tetragonal Rh5NiFe2 (I4/mmm, #139) | r2SCAN (remark: metallic, and in good metals electrons carry most of the heat) | K/μ 2.12 | compressional wave velocity 5.87 km s⁻¹ | shear-wave speed c_s 3.16 km s⁻¹ | mean acoustic wave velocity 3.53 km s⁻¹ | characteristic Debye temperature Θ 445 K | minimum phonon thermal conductivity 1.2 W/(m K)
Zr3RhPd2 (Cmmm) | r2SCAN (remark: metallic, and in good metals electrons carry most of the heat) | K/μ 8.18 | compressional wave velocity 4.45 km s⁻¹ | shear-wave speed c_s 1.44 km s⁻¹ | mean acoustic wave velocity 1.64 km s⁻¹ | characteristic Debye temperature Θ 185 K | minimum phonon thermal conductivity 0.59 W/(m K)
monoclinic SbO5P (C2/c, #15) | r2SCAN | K/μ 1.94 | compressional wave velocity 6.20 km s⁻¹ | shear-wave speed c_s 3.43 km s⁻¹ | mean acoustic wave velocity 3.82 km s⁻¹ | characteristic Debye temperature Θ 490 K | minimum phonon thermal conductivity 1.4 W/(m K)
hexagonal Sn2Zn3PtRh (P63/mmc, #194) | r2SCAN (remark: metallic, and in good metals electrons carry most of the heat) | K/μ 2.93 | compressional wave velocity 4.32 km s⁻¹ | shear-wave speed c_s 2.09 km s⁻¹ | mean acoustic wave velocity 2.35 km s⁻¹ | characteristic Debye temperature Θ 268 K | minimum phonon thermal conductivity 0.69 W/(m K)
tetragonal CdAu2Ca5 (I4/mcm, #140) | r2SCAN (remark: metallic, and in good metals electrons carry most of the heat) | K/μ 2.17 | compressional wave velocity 3.36 km s⁻¹ | shear-wave speed c_s 1.80 km s⁻¹ | mean acoustic wave velocity 2.01 km s⁻¹ | characteristic Debye temperature Θ 194 K | minimum phonon thermal conductivity 0.41 W/(m K)
monoclinic Mn2Bi3O7 (P21, #4) | r2SCAN+U | K/μ 1.66 | compressional wave velocity 3.32 km s⁻¹ | shear-wave speed c_s 1.92 km s⁻¹ | mean acoustic wave velocity 2.13 km s⁻¹ | characteristic Debye temperature Θ 260 K | minimum phonon thermal conductivity 0.67 W/(m K)
tetragonal NiCoHf4 (I422, #97) | r2SCAN (remark: metallic, and in good metals electrons carry most of the heat) | K/μ 4.10 | compressional wave velocity 3.64 km s⁻¹ | shear-wave speed c_s 1.56 km s⁻¹ | mean acoustic wave velocity 1.76 km s⁻¹ | characteristic Debye temperature Θ 201 K | minimum phonon thermal conductivity 0.55 W/(m K)
La3Ni2 (C2/m) | r2SCAN (remark: metallic, and in good metals electrons carry most of the heat) | K/μ 3.27 | compressional wave velocity 2.91 km s⁻¹ | shear-wave speed c_s 1.36 km s⁻¹ | mean acoustic wave velocity 1.53 km s⁻¹ | characteristic Debye temperature Θ 153 K | minimum phonon thermal conductivity 0.36 W/(m K)
triclinic Al2Ni13 (P-1, #2) | r2SCAN (remark: metallic, and in good metals electrons carry most of the heat) | K/μ 2.11 | compressional wave velocity 6.29 km s⁻¹ | shear-wave speed c_s 3.39 km s⁻¹ | mean acoustic wave velocity 3.78 km s⁻¹ | characteristic Debye temperature Θ 510 K | minimum phonon thermal conductivity 1.5 W/(m K)
tetragonal RuFeCaGe2 (I-4m2, #119) | r2SCAN (remark: metallic, and in good metals electrons carry most of the heat) | K/μ 1.90 | compressional wave velocity 5.26 km s⁻¹ | shear-wave speed c_s 2.92 km s⁻¹ | mean acoustic wave velocity 3.26 km s⁻¹ | characteristic Debye temperature Θ 374 K | minimum phonon thermal conductivity 0.92 W/(m K)
orthorhombic Sn2RuMg8 (Immm, #71) | r2SCAN (remark: metallic, and in good metals electrons carry most of the heat) | K/μ 1.97 | compressional wave velocity 4.65 km s⁻¹ | shear-wave speed c_s 2.56 km s⁻¹ | mean acoustic wave velocity 2.85 km s⁻¹ | characteristic Debye temperature Θ 306 K | minimum phonon thermal conductivity 0.71 W/(m K)
cubic ZrY6S8 (Fm-3m, #225) | r2SCAN (remark: metallic, and in good metals electrons carry most of the heat) | K/μ 1.77 | compressional wave velocity 5.92 km s⁻¹ | shear-wave speed c_s 3.36 km s⁻¹ | mean acoustic wave velocity 3.74 km s⁻¹ | characteristic Debye temperature Θ 398 K | minimum phonon thermal conductivity 0.90 W/(m K)